Calculated properties

DD-r²SCAN gives a gallium monovacancy in gallium monophosphide (spin magnetic moments of 1 and 0 μB in charge states -2 and -3, respectively) (remark: such barriers missed their lab check, and real ones can be far lower) a non-radiative electron-capture barrier by Marcus theory, starting from charge state -2 of 0.81 eV and a Marcus barrier for hole capture in charge state -3 of 0.86 eV. HSE06 on r²SCAN geometries gives an O atom (bonded to 3 In and 1 Ga at 1.92 to 2.33 Å) in a-InGaO (In:Ga = 3:1) (defect-free quenched configuration #6) (remark: such values missed their lab check; a learned potential made the glass; the sign means little, as η is near 1) a ¹⁷O quadrupole coupling constant (C_Q) of -1.46 MHz. GGA-PBEsol gives the band of the umbrella of GeH3 bonded to Si (one mode per cell) at the reacting site after the step GeH4(g) → GeH3* + H* (at the two atoms of one dimer (bare Si and bare Sn)) on clean Si(001)-2×1 (2.4 nm² cell) (remark: not checked against measurements; the product may have lower forms; rough, from few k-points) a sum of the two in-plane components of the infrared intensity per cell of 260 km/mol. r²SCAN+rVV10//rev-vdW-DF2 predicts that the surface step Al(C2H5)3* → Al(C2H5)2* + C2H5* on NiAl(110), aluminum/nickel-terminated, precovered by 1.2 iPr-dad per nm² (1.64 nm² cell, iPr-dad: 1,4-diisopropyl-1,4-diazabutadiene) (remark: the same calculation in rev-vdW-DF2 missed its lab check on clean surfaces' barriers; no saddle, and the path may rise further) has a maximum energy along the proposed reaction path, relative to the adsorbed reactant of 0.20 eV and an E_max(proposed path) − E(gas-phase reactant) of -1.28 eV.